Formula & Symmetry & Case & Theory & Remark & Result \\
\hline
trigonal Ta₃TiVN₅ & P3m1 & - & r2SCAN meta-GGA & - & mean density of states in a window of roughly ±0.2 eV centred on EF 0.281 states/eV per atom \\
monoclinic LiO₈ & C2/m & - & r²SCAN+D3(BJ) & - & mean density of states in a window of roughly ±0.2 eV centred on EF 0.310 states/eV per atom \\
rhombohedral MgHg₃S₂Se₂ & R3m & - & HSEsol & - & mean density of states in a window of roughly ±0.2 eV centred on EF 0.253 states/eV per atom \\
cubic ScAgZnAl & F4̄3m & - & WC & - & mean density of states in a window of roughly ±0.2 eV centred on EF 0.308 states/eV per atom; average Fermi velocity 7.851 10⁵ m/s \\
tetragonal V₃WRu₂ & P4/mmm & - & DFT (PBEsol) & - & mean density of states in a window of roughly ±0.2 eV centred on EF 0.964 states/eV per atom; G_Hill 112.4 GPa; Young's modulus (Voigt–Reuss–Hill average) 296.2 GPa; elastic stiffness c11 434.5 GPa; elastic stiffness c12 199.6 GPa; elastic stiffness c13 182.3 GPa \\
RhCo4 & R-3m & - & DFT-LDA & - & mean density of states in a window of roughly ±0.2 eV centred on EF 1.473 states/eV per atom; spin polarisation in the vicinity of the Fermi level -32.21 %; maximum site-projected spin moment 1.621 μB \\
trigonal Ga₃PSb₂ & P3m1 & lattice fixed to that of Ga₃PAs₂ & DFT-LDA & - & mean density of states in a window of roughly ±0.2 eV centred on EF 0.038 states/eV per atom \\
hexagonal WN & P6̄2m & - & rVV10 & - & mean density of states in a window of roughly ±0.2 eV centred on EF 0.817 states/eV per atom \\
trigonal Sc₃Rh₂ & P3̄m1 & lattice fixed to that of Sc₃Pt₂ & SCAN & - & mean density of states in a window of roughly ±0.2 eV centred on EF 0.759 states/eV per atom \\
Si3C & P3m1 & at 20 GPa & HISS & doubtful: the cell's symmetry or starting geometry may have kept it from a lower structure & mean density of states in a window of roughly ±0.2 eV centred on EF 0.252 states/eV per atom; average Fermi velocity 10.19 10⁵ m/s \\
Mg2Pd3Sb & P-3m1 & +2.4% biaxial strain in the (0001) plane, other dimensions held & HSEsol & - & mean density of states in a window of roughly ±0.2 eV centred on EF 0.302 states/eV per atom; ⟨σ∥⟩ (tension positive) 5.772 GPa \\
tetragonal ZrPd₂Zn & I4/mmm & - & HSE06 hybrid DFT & - & mean density of states in a window of roughly ±0.2 eV centred on EF 0.373 states/eV per atom; average Fermi velocity 2.449 10⁵ m/s \\
MgPtNiZn & I-4m2 & - & rSCAN & - & mean density of states in a window of roughly ±0.2 eV centred on EF 0.277 states/eV per atom; average Fermi velocity 8.486 10⁵ m/s \\
orthorhombic C₃Si₇ & Imm2 & - & DFT-LDA & - & mean density of states in a window of roughly ±0.2 eV centred on EF 0.165 states/eV per atom \\
orthorhombic In₃AlNSb₃ & Amm2 & - & DFT (PBEsol) & - & mean density of states in a window of roughly ±0.2 eV centred on EF 0.260 states/eV per atom \\
monoclinic Ti₄AsSbBi₂ & P2/m & - & r2SCAN meta-GGA & - & mean density of states in a window of roughly ±0.2 eV centred on EF 0.673 states/eV per atom \\